Calculated properties

Crystal  Space group  System  Method  Remark  Result
Nb2AlC MAX phase  P63/mmc  r2SCAN structure  HSE06 + Boltzmann transport with a constant mean free path  the same calculation in r2SCAN missed its lab check; so anisotropic that a polycrystal's value can lie far from the mean  normal Hall coefficient at 295 K (low field along a, negative for n-type conduction) -3.54 ×10⁻¹⁰ m³/C; low-field ordinary Hall coefficient RH at 295 K for B ∥ c -1.20 ×10⁻¹⁰ m³/C; ordinary Hall effect (OHE) coefficient averaged over orientations at 295 K (weak field, negative for electrons) -2.76 ×10⁻¹⁰ m³/C
tetragonal intermetallic TiPt8  I4/mmm  r2SCAN-optimized geometry  r²SCAN + Boltzmann transport with a constant mean free path  this method missed its lab check; the mean Hall coefficient's sign depends on the scattering that is assumed; the bands' parts of the mean Hall coefficient nearly cancel, so unequal scattering could change even its sign  normal Hall coefficient at 295 K (low field along a, negative for n-type conduction) 0.066 ×10⁻¹⁰ m³/C; low-field ordinary Hall coefficient RH at 295 K for B ∥ c 0.073 ×10⁻¹⁰ m³/C; ordinary Hall effect (OHE) coefficient averaged over orientations at 295 K (weak field, negative for electrons) 0.069 ×10⁻¹⁰ m³/C
cubic palladium bismuth sulfide (Pd3Bi2S2)  I213  r2SCAN-optimized geometry  LAK + Boltzmann transport with a constant relaxation time  the same calculation in r2SCAN missed its lab check on Hall coefficients for a constant mean free path  ordinary RH (295 K, B → 0) 9.07 ×10⁻¹⁰ m³/C
tetragonal lanthanum ruthenium germanide (LaRuGe)  P4/nmm  r2SCAN-optimized geometry  LAK + Boltzmann transport with a constant relaxation time  the same calculation in r2SCAN missed its lab check on Hall coefficients for a constant mean free path; a component's sign depends on the scattering that is assumed  normal Hall coefficient at 295 K (low field along a, negative for n-type conduction) -0.608 ×10⁻¹⁰ m³/C; low-field ordinary Hall coefficient RH at 295 K for B ∥ c 3.62 ×10⁻¹⁰ m³/C; ordinary Hall effect (OHE) coefficient averaged over orientations at 295 K (weak field, negative for electrons) 0.801 ×10⁻¹⁰ m³/C
tetragonal intermetallic CaIn  I4/mmm  r2SCAN-optimized geometry  r²SCAN with spin–orbit coupling + Boltzmann transport with a constant relaxation time  the same calculation in r2SCAN missed its lab check on Hall coefficients for a constant mean free path; a component's sign depends on the scattering that is assumed; so anisotropic that a polycrystal's value can lie far from the mean  normal Hall coefficient at 295 K (low field along a, negative for n-type conduction) 0.656 ×10⁻¹⁰ m³/C; low-field ordinary Hall coefficient RH at 295 K for B ∥ c -2.57 ×10⁻¹⁰ m³/C; ordinary Hall effect (OHE) coefficient averaged over orientations at 295 K (weak field, negative for electrons) -0.418 ×10⁻¹⁰ m³/C
hexagonal intermetallic HfRe2  P63/mmc  r2SCAN-optimized geometry  r²SCAN + Boltzmann transport with a constant relaxation time  this method missed its lab check on Hall coefficients for a constant mean free path  normal Hall coefficient at 295 K (low field along a, negative for n-type conduction) -1.36 ×10⁻¹⁰ m³/C; low-field ordinary Hall coefficient RH at 295 K for B ∥ c 4.83 ×10⁻¹⁰ m³/C; ordinary Hall effect (OHE) coefficient averaged over orientations at 295 K (weak field, negative for electrons) 0.706 ×10⁻¹⁰ m³/C
MoSi2-type Au2Al  I4/mmm  r2SCAN structure  HSE06 + Boltzmann transport with a constant mean free path  the same calculation in r2SCAN missed its lab check; the lattice has imaginary phonons at 295 K in one or more functionals  normal Hall coefficient at 295 K (low field along a, negative for n-type conduction) 1.73 ×10⁻¹⁰ m³/C; low-field ordinary Hall coefficient RH at 295 K for B ∥ c 1.80 ×10⁻¹⁰ m³/C; ordinary Hall effect (OHE) coefficient averaged over orientations at 295 K (weak field, negative for electrons) 1.75 ×10⁻¹⁰ m³/C
cubic lanthanum selenide (La3Se4)  I-43d  r2SCAN-optimized geometry  HSE06 + Boltzmann transport with a constant relaxation time  the same calculation in r2SCAN missed its lab check on Hall coefficients for a constant mean free path; without dispersion, so weakly bound layers or chains may lie too far apart  ordinary RH (295 K, B → 0) -13.0 ×10⁻¹⁰ m³/C
Laves phase CsBi2  -  r2SCAN-optimized geometry  PBEsol + Boltzmann transport with a constant mean free path  the same calculation in r2SCAN missed its lab check; without dispersion, so weakly bound layers or chains may lie too far apart  ordinary RH (295 K, B → 0) -0.442 ×10⁻¹⁰ m³/C
hexagonal yttrium nickel arsenide (Y2Ni12As7)  P-6  r2SCAN-optimized geometry  r²SCAN with spin–orbit coupling + Boltzmann transport with a constant mean free path  the same calculation in r2SCAN missed its lab check; so anisotropic that a polycrystal's value can lie far from the mean  normal Hall coefficient at 295 K (low field along a, negative for n-type conduction) 5.93 ×10⁻¹⁰ m³/C; low-field ordinary Hall coefficient RH at 295 K for B ∥ c 11.3 ×10⁻¹⁰ m³/C; ordinary Hall effect (OHE) coefficient averaged over orientations at 295 K (weak field, negative for electrons) 7.72 ×10⁻¹⁰ m³/C
tetragonal lanthanum palladium germanide (LaPd2Ge2)  I4/mmm  r2SCAN-optimized geometry  HSE06 + Boltzmann transport with a constant mean free path  the same calculation in r2SCAN missed its lab check  normal Hall coefficient at 295 K (low field along a, negative for n-type conduction) 1.98 ×10⁻¹⁰ m³/C; low-field ordinary Hall coefficient RH at 295 K for B ∥ c -1.38 ×10⁻¹⁰ m³/C; ordinary Hall effect (OHE) coefficient averaged over orientations at 295 K (weak field, negative for electrons) 0.859 ×10⁻¹⁰ m³/C
tetragonal lutetium copper antimonide (LuCuSb2)  P4/nmm  r2SCAN-optimized geometry  PBEsol + Boltzmann transport with a constant mean free path  the same calculation in r2SCAN missed its lab check; the mean Hall coefficient's sign depends on the scattering that is assumed; so anisotropic that a polycrystal's value can lie far from the mean  normal Hall coefficient at 295 K (low field along a, negative for n-type conduction) -0.449 ×10⁻¹⁰ m³/C; low-field ordinary Hall coefficient RH at 295 K for B ∥ c 1.39 ×10⁻¹⁰ m³/C; ordinary Hall effect (OHE) coefficient averaged over orientations at 295 K (weak field, negative for electrons) 0.165 ×10⁻¹⁰ m³/C
trigonal platinum dibismuthide  P31m  r2SCAN-optimized geometry  HSE06 + Boltzmann transport with a constant mean free path  the same calculation in r2SCAN missed its lab check; without dispersion, so weakly bound layers or chains may lie too far apart  normal Hall coefficient at 295 K (low field along a, negative for n-type conduction) 6.95 ×10⁻¹⁰ m³/C; low-field ordinary Hall coefficient RH at 295 K for B ∥ c 8.00 ×10⁻¹⁰ m³/C; ordinary Hall effect (OHE) coefficient averaged over orientations at 295 K (weak field, negative for electrons) 7.30 ×10⁻¹⁰ m³/C
tetragonal calcium zinc germanide (CaZn2Ge2)  I4/mmm  r2SCAN-optimized geometry  PBEsol + Boltzmann transport with a constant relaxation time  the same calculation in r2SCAN missed its lab check on Hall coefficients for a constant mean free path; a component's sign depends on the scattering that is assumed  normal Hall coefficient at 295 K (low field along a, negative for n-type conduction) 4.50 ×10⁻¹⁰ m³/C; low-field ordinary Hall coefficient RH at 295 K for B ∥ c 0.299 ×10⁻¹⁰ m³/C; ordinary Hall effect (OHE) coefficient averaged over orientations at 295 K (weak field, negative for electrons) 3.10 ×10⁻¹⁰ m³/C
orthorhombic intermetallic Pt2Ga  Pmma  r2SCAN-relaxed structure, b < c < a  r²SCAN + Boltzmann transport with a constant mean free path  this method missed its lab check  normal Hall coefficient at 295 K (low field along a, negative for n-type conduction) -13.8 ×10⁻¹⁰ m³/C; weak-field ordinary Hall coefficient at 295 K with the magnetic field along the b axis -32.0 ×10⁻¹⁰ m³/C; low-field ordinary Hall coefficient RH at 295 K for B ∥ c 11.1 ×10⁻¹⁰ m³/C; ordinary Hall effect (OHE) coefficient averaged over orientations at 295 K (weak field, negative for electrons) -11.5 ×10⁻¹⁰ m³/C
La5Ru2  C2/c  r2SCAN structure, axes b < c < a  PBEsol + Boltzmann transport with a constant mean free path  the same calculation in r2SCAN missed its lab check  ordinary Hall effect (OHE) coefficient averaged over orientations at 295 K (weak field, negative for electrons) -1.42 ×10⁻¹⁰ m³/C
B2 YRh  Pm-3m  r2SCAN structure  r²SCAN + Boltzmann transport with a constant mean free path  this method missed its lab check; the mean Hall coefficient's sign depends on the scattering that is assumed; the bands' parts of the mean Hall coefficient nearly cancel, so unequal scattering could change even its sign  ordinary RH (295 K, B → 0) -0.323 ×10⁻¹⁰ m³/C
tetragonal strontium nickel phosphide (SrNi2P2)  I4/mmm  r2SCAN-optimized geometry  r²SCAN + Boltzmann transport with a constant mean free path  this method missed its lab check; a component's sign depends on the scattering that is assumed; the bands' parts of the mean Hall coefficient nearly cancel, so unequal scattering could change even its sign; so anisotropic that a polycrystal's value can lie far from the mean  normal Hall coefficient at 295 K (low field along a, negative for n-type conduction) -0.104 ×10⁻¹⁰ m³/C; low-field ordinary Hall coefficient RH at 295 K for B ∥ c 0.378 ×10⁻¹⁰ m³/C; ordinary Hall effect (OHE) coefficient averaged over orientations at 295 K (weak field, negative for electrons) 0.056 ×10⁻¹⁰ m³/C
MgCu2-type SrAl2  Fd-3m  r2SCAN structure  r²SCAN with spin–orbit coupling + Boltzmann transport with a constant relaxation time  the same calculation in r2SCAN missed its lab check on Hall coefficients for a constant mean free path  ordinary RH (295 K, B → 0) 2.38 ×10⁻¹⁰ m³/C
cubic intermetallic La4RuCd  F-43m  r2SCAN-optimized geometry  PBEsol + Boltzmann transport with a constant relaxation time  the same calculation in r2SCAN missed its lab check on Hall coefficients for a constant mean free path  ordinary RH (295 K, B → 0) -22.2 ×10⁻¹⁰ m³/C
Nb4B3C2  Cmcm  r2SCAN structure, axes c < a < b  LAK + Boltzmann transport with a constant relaxation time  the same calculation in r2SCAN missed its lab check on Hall coefficients for a constant mean free path; so anisotropic that a polycrystal's value can lie far from the mean  normal Hall coefficient at 295 K (low field along a, negative for n-type conduction) -2.76 ×10⁻¹⁰ m³/C; weak-field ordinary Hall coefficient at 295 K with the magnetic field along the b axis -5.97 ×10⁻¹⁰ m³/C; low-field ordinary Hall coefficient RH at 295 K for B ∥ c -2.52 ×10⁻¹⁰ m³/C; ordinary Hall effect (OHE) coefficient averaged over orientations at 295 K (weak field, negative for electrons) -3.75 ×10⁻¹⁰ m³/C
orthorhombic intermetallic RbHg2  Imma  r²SCAN geometry, a < b < c setting  PBEsol + Boltzmann transport with a constant mean free path  the same calculation in r2SCAN missed its lab check  normal Hall coefficient at 295 K (low field along a, negative for n-type conduction) -2.05 ×10⁻¹⁰ m³/C; weak-field ordinary Hall coefficient at 295 K with the magnetic field along the b axis -4.21 ×10⁻¹⁰ m³/C; low-field ordinary Hall coefficient RH at 295 K for B ∥ c -1.21 ×10⁻¹⁰ m³/C; ordinary Hall effect (OHE) coefficient averaged over orientations at 295 K (weak field, negative for electrons) -2.49 ×10⁻¹⁰ m³/C
cubic intermetallic CrGa4  Im-3m  -  r²SCAN + Boltzmann transport with electron-phonon scattering  this method missed its lab check on Hall coefficients for a constant mean free path  ordinary RH (295 K, B → 0) 35.5 ×10⁻¹⁰ m³/C; μ_Hall (T = 295 K, e-ph scattering only) 160 cm²/Vs
SrZn5  P6/mmm  r2SCAN structure  PBEsol + Boltzmann transport with a constant mean free path  the same calculation in r2SCAN missed its lab check  normal Hall coefficient at 295 K (low field along a, negative for n-type conduction) 1.60 ×10⁻¹⁰ m³/C; low-field ordinary Hall coefficient RH at 295 K for B ∥ c 0.025 ×10⁻¹⁰ m³/C; ordinary Hall effect (OHE) coefficient averaged over orientations at 295 K (weak field, negative for electrons) 1.08 ×10⁻¹⁰ m³/C